Calculated properties

Ca3SSe2 (P-6m2); DFT-PBE; volume: 25.7 Å³ per atom